When YInS<sub>2</sub> (space group R-3m) is calculated with HSEsol, the computed least direct gap is 2.50 eV, the density is 4.48 g/cm³ and the energy above competing phases is 77 meV/atom.
We ran HSE on Cs<sub>3</sub>Zn<sub>4</sub>Sb<sub>5</sub>O<sub>18</sub> (space group P-1) and found that its computed least direct gap is 3.76 eV.
We ran HSE on LiCu<sub>3</sub>O<sub>4</sub> (space group C2/m) and found that its computed least direct gap is 2.11 eV.
When Ba(OH)<sub>2</sub>·H<sub>2</sub>O (space group Pmc2<sub>1</sub>) is calculated with r²SCAN, the computed least direct gap is 5.00 eV.
We ran r²SCANh on CuSc<sub>3</sub>SiS<sub>7</sub> (space group P6<sub>3</sub>) and found that its computed least direct gap is 2.52 eV, its density is 3.42 g/cm³ and its energy above competing phases is 96 meV/atom.
When Ca<sub>2</sub>HgTeO<sub>6</sub> (space group P2<sub>1</sub>) (NSP calculation) is calculated with r²SCAN, the computed least direct gap is 2.21 eV.
We ran HSE on Li2Mg(CO3)2 (space group C2/m) and found that its computed least direct gap is 6.86 eV, its density is 2.45 g/cm³ and its energy above competing phases is 32 meV/atom.
We ran HSE on CsSnBr<sub>3</sub> (space group Pna2<sub>1</sub>) and found that its computed least direct gap is 1.21 eV.
We ran r²SCAN on SrZrTeO<sub>6</sub> (space group P312) and found that its computed least direct gap is 3.51 eV.
When KMnO4 (space group I41/a) is calculated with GGA-PBE, the computed least direct gap is 1.98 eV.
When Fe2Ge3As3 (space group C2) is calculated with r²SCAN, the computed least direct gap is 0.43 eV.
We ran PBE0 on KBrF<sub>6</sub> (space group R-3) and found that its computed least direct gap is 6.32 eV, its density is 2.36 g/cm³ and its energy above competing phases is -23 meV/atom.
We ran HSE on CsCu<sub>2</sub>IBr<sub>2</sub> (space group P2<sub>1</sub>/m) and found that its computed least direct gap is 3.30 eV.
We ran HSE on BaCdO<sub>2</sub> (space group Pnma) and found that its computed least direct gap is 2.37 eV.
We ran r²SCAN on LiBaPO<sub>4</sub> (space group I-4) and found that its computed least direct gap is 5.89 eV.
When ZrTe<sub>3</sub>I<sub>2</sub>O<sub>18</sub> (space group P-3) is calculated with HSE, the computed least direct gap is 2.69 eV.
We ran HSE on Li<sub>2</sub>CuN (space group P-3m1) and found that its computed least direct gap is 1.05 eV, its density is 3.56 g/cm³ and its energy above competing phases is 10 meV/atom.
We ran r²SCAN on Li<sub>4</sub>TeO<sub>4</sub> (space group C2/m) and found that its computed least direct gap is 2.13 eV.
When RbYbI3 (space group Pnma) is calculated with HSE, the computed least direct gap is 3.25 eV.
When Ca<sub>2</sub>AlAsO<sub>6</sub> (space group P2<sub>1</sub>/c) is calculated with HSE, the computed least direct gap is 4.81 eV and the density is 4.61 g/cm³.
When CsSnI3 (space group C2/m) is calculated with HSE, the computed least direct gap is 2.69 eV.
When SnBrF3 (space group P4/mbm) is calculated with HSE, the computed least direct gap is 2.41 eV.
When RbGd<sub>3</sub>N<sub>2</sub>F<sub>4</sub> (space group P-3m1) is calculated with r²SCAN+rVV10, the computed least direct gap is 2.20 eV.
We ran HSE on chalcopyrite-type CuPN<sub>2</sub> and found that its computed least direct gap is 3.66 eV.